| compound | space group | case | theory | remark | vacuum work function [eV] | observed |
|---|---|---|---|---|---|---|
| Cu7Co (010) | No. 11 | 3.7-Å-thick slab | DFT (r2SCAN) | doubtful | 4.38 | - |
| body-centered tetragonal Ga (110) | - | 10.0-Å-thick slab | r2SCAN+rVV10 | - | 4.44 | Ga (Cmce): work function = 4.25 eV |
| InNb2Ti2 | - | (010)-oriented film, film thickness ~11 Å, plane indexed on the ordered lattice | hybrid DFT (HSE06) | - | 4.09 | - |
| TaSn3S2Se6 | P2/m | sheet, 1 layer | HSE12s | doubtful | 5.46 | - |